First-principles data

DFT (r2SCAN) predicts that ZrSnSe3Te (P3m1) (in the ZrPtSe3Te lattice) has a density of electronic states g(E) within roughly 0.2 eV on either side of the Fermi level of 0.187 states/eV per atom. DFT-PBEsol predicts that Na2HgSe2 (I4/mmm) ((001) biaxial strain, ε = -1.6%) (remark: without LO-TO splitting) has a highest phonon wavenumber at q = 0 (without LO–TO splitting) of 256 cm-1. hybrid DFT (HSE06) gives Sr2NiCuAs2 (P-6m2) a theoretical band gap of 0.00 eV. DFT-PBEsol gives LaBiRuAlO6 (R3) a formation enthalpy of -2.16 eV/atom. DFT-PBEsol predicts that Cu2ZnSiS2Se2 (Fmm2) (at 2 GPa) has an average volume per atom of 18.6 Å^3/atom. hybrid DFT (HSE06) gives ErAlO3 (R-3c) a theoretical band gap of 5.58 eV. hybrid DFT (HSE06) predicts that KInI2 (R3m) has a cell parameter a of 4.912 Å, a cell parameter along the c axis of 25.96 Å, a density ρ of 3.745 g/cm3, a mean distance to the closest neighbouring atom of 3.549 Å and an average distance d_avg from In to the 6 nearest atoms of 3.540 Å. DFT (LDA) predicts that platinum trifluoride (R-3c) has an average volume per atom of 12.1 Å^3/atom.